monoclinic ZrO₂ (P21/c) alloyed with Ce at 6.25% of the metal sites, epitaxial constraint: polar phase (001), biaxial strain -1%, orientation of lowest energy for this phase, 1 SQS, Zr₃₀Ce₂O₆₄ by r2SCAN+rVV10 => ⟨Z*⟩ of Ce 5.57 e, ⟨Z*⟩ of Zr 5.34 e, ⟨Z*⟩ of O -2.68 e